Simulation summary

the reaction Al(CH3)F* → Al(CH3)* + F* on Ru(0001) was studied in rev-vdW-DF2 (remark: this method missed its lab check), where its activation barrier relative to the adsorbed reactant equals 1.05 eV.
C2H4* dissociation to 2 CH2* on Mo(110) was studied in r2SCAN+rVV10//rev-vdW-DF2 (remark: the same calculation in rev-vdW-DF2 missed its lab check), where its activation barrier relative to the adsorbed reactant equals 0.92 eV and its apparent activation energy relative to the gas-phase reactant equals -1.12 eV.
the surface reaction (CH3)3CNH2_ads → CH3C(CH2)(CH3)NH2_ads + H_ads on Ir(111) with 11.6 × 10¹⁴ cm⁻² of preadsorbed F (A = 1.03 nm²) was studied in optB88-vdW//rev-vdW-DF2 (remark: the same calculation in rev-vdW-DF2 missed its lab check on clean surfaces' barriers), where its activation barrier relative to the adsorbed reactant equals 0.55 eV and its difference in gas-referenced transition-state energy between the covered and clean surfaces (covered − clean) equals -2.12 eV.